DFT results

Formula & Space group & Case & Method & Remark & Result \\
\hline
Ti$_{2}$SSe$_{3}$ & P3m1, no. 156 & neutral H$_{i}$ center, 24 atoms/cell & PBE+D3(BJ) & - & largest shift of a host atom 0.070 Å \\
CoNiSi$_{2}$ & Pmn2$_{1}$, no. 31 & - & PBE & - & density of states within about 0.2 eV of the Fermi level 0.335 states/eV per atom \\
SnGe2SSe2 & P3m1 & - & HSE03 & doubtful: the gap is so narrow that the bands may be crossed or inverted & theoretical smallest direct gap 0.042 eV \\
Ga$_{2}$SeS & P3m1, no. 156 & two-dimensional structure, 4 ML & PET-OMAD-S+D3(BJ) (machine-learned potential) & - & cleavage energy 0.5 J/m2 \\
α-Co$_{2}$Si & - & - & PBEsol & - & density of states within about 0.4 eV of the Fermi level 0.966 states/eV per atom; spin polarisation near the Fermi level -5.13 %; largest spin moment on one atom 0.297 μB \\
CoCl$_{2}$ & C2/m, no. 12 & neutral V$_{Cl}$ center, 36-atom simulation cell, Co-rich chemical potentials & PET-OMat-S (machine-learned potential) & doubtful: it includes the strain energy of another functional's geometry & formation energy 0.7 eV \\
LaNi$_{2}$Ge$_{2}$ & I4/mmm, no. 139 & - & PET-OMat-S (machine-learned potential) & - & volume 18 Å³/atom \\
MgCuF$_{3}$ & Pm$\bar{3}$m, no. 221 & - & PBEsol & - & density of states within about 0.4 eV of the Fermi level 2.087 states/eV per atom \\
CoNiGeSi$_{3}$ & R3m, no. 160 & (11$\bar{2}$0)-oriented surface, 5.8 Å thick & r2SCAN+SOC & - & work function 4.9 eV \\
Sb$_{4}$SeS$_{3}$I$_{4}$ & Pm, no. 6 & - & LDA & doubtful: it includes the strain energy of another functional's geometry & energy of mixing from SbSeI and SbSI in the Pnma structure 2.175 meV/atom \\
alpha-MgH$_{2}$ & - & (001)-oriented surface, 4.5 Å thick & r2SCAN+D4 & - & theoretical smallest direct gap 3.887 eV \\
Pb$_{2}$ZrTiO$_{6}$ & P4mm, no. 99 & - & PBEsol & - & theoretical band gap 1.7 eV \\
ThRh$_{2}$Si$_{2}$ & I4/mmm, no. 139 & (100)-oriented surface, 8.1 Å thick & PBEsol & - & surface energy 2.0 J/m2 \\
MgGeO$_{2}$ & Pnma, no. 62 & (001)-oriented surface, 15.1 Å thick & LDA & - & electron affinity 4.0 eV \\
rock salt InN & - & (110)-oriented surface, 21.4 Å thick & r2SCAN & - & surface energy 1.8 J/m2 \\
NaNbSe$_{2}$ & P6$_{3}$/mmc, no. 194 & (11$\bar{2}$0)-oriented surface, 3.5 Å thick & PET-OMAD-S+D3(BJ) (machine-learned potential) & - & surface energy 1.3 J/m2 \\